Computed values

Calculations on YLuSe2F2 (R-3m) (biaxial ε_∥ = +0.8%, (0001) plane) with GGA-PBEsol yield a hole conductivity effective mass (directional harmonic mean) of 0.414 mₑ, an energy relative to the unstrained structure of 1.189 meV atom⁻¹ and a mean biaxial stress (tension positive) of 1.146 GPa.
With GGA-PBEsol, we obtain for Ga4Al2P5As (Cm) (under biaxial strain of +2% in the (001) plane, other dimensions fixed) a hole conductivity effective mass (directional harmonic mean) of 0.267 mₑ, an energy relative to the unstrained structure of 9.231 meV atom⁻¹ and a mean biaxial stress (tension positive) of 3.571 GPa.
Calculations on Rh2O3(III)-type In2O3 (shear strain of +1.5% between the [100] and [001] directions) with r²SCAN (remark: doubtful) yield a hole conductivity effective mass (directional harmonic mean) of 2.462 mₑ.
With LDA, we obtain for KTlCl2 (P-3m1) a hole conductivity effective mass (directional harmonic mean) of 0.985 mₑ, a G_Hill of 8.71 GPa, a VRH-averaged elastic modulus E of 23.51 GPa, a stiffness matrix element C11 of 30.32 GPa and a stiffness matrix element C12 of 21.91 GPa.
Calculations on PbCd2S3 (Cc) with GGA-PBEsol yield a hole conductivity effective mass (directional harmonic mean) of 1.015 mₑ.
Calculations on In2AlGaO6 (Cm) (under biaxial strain of +1.5% in the (001) plane, other dimensions fixed) with GGA-PBE (remark: doubtful) yield a hole conductivity effective mass (directional harmonic mean) of 5.825 mₑ.
Calculations on rhombohedral BaTiO3 (R3m) with GGA-PBE yield a hole conductivity effective mass (directional harmonic mean) of 1.553 mₑ.
Calculations on α-V2O5 (Pmmn) (under biaxial strain of +3% in the (100) plane, other dimensions fixed) with r²SCAN yield a hole conductivity effective mass (directional harmonic mean) of 3.088 mₑ, an energy relative to the unstrained structure of 10.45 meV atom⁻¹ and a mean biaxial stress (tension positive) of 4.529 GPa.
With MS2, we obtain for ZnSiN2 (R3m) (at 15 gigapascals) a hole conductivity effective mass (directional harmonic mean) of 0.674 mₑ.
Calculations on Sr2ScTaO6 (P4/mmm) (shear strain of +5.4% between the [110] and [001] directions) with LDA (remark: doubtful) yield a hole conductivity effective mass (directional harmonic mean) of 1.408 mₑ.
With LAK, we obtain for HfSi3C4 (P3m1) a hole conductivity effective mass (directional harmonic mean) of 2.396 mₑ.
With GGA-PBE, we obtain for W2TeO9 (Cmmm) (remark: doubtful) a hole conductivity effective mass (directional harmonic mean) of 1.724 mₑ.
With r²SCAN, we obtain for SnMgSiGeN4 (Cm) (remark: doubtful) a hole conductivity effective mass (directional harmonic mean) of 0.653 mₑ.
With r²SCAN, we obtain for K4AgAuBi2 (C2/m) (biaxial ε_∥ = -0.5%, (100) plane) a hole conductivity effective mass (directional harmonic mean) of 1.276 mₑ, an energy relative to the unstrained structure of 0.164 meV atom⁻¹ and a mean biaxial stress (tension positive) of -0.130 GPa.
Calculations on AsI3 (R-3) (at 1.5 gigapascals) with PBEsol+D3 yield a hole conductivity effective mass (directional harmonic mean) of 0.843 mₑ.
With LDA, we obtain for rock-salt SrSe (Fm-3m) (+3% biaxial strain in the (001) plane) a hole conductivity effective mass (directional harmonic mean) of 0.419 mₑ, an energy relative to the unstrained structure of 18.49 meV atom⁻¹ and a mean biaxial stress (tension positive) of 3.221 GPa.